Simulation summary

Sn3GeS2Se6 [P-3m1], -0.8% biaxial strain in the (0001) plane by DFT-LDA → volume 23 Å³ per atom
CaPbZr2O6 [P4mm] by SevenNet-l3i5 (machine-learned potential) → volume 15 Å³ per atom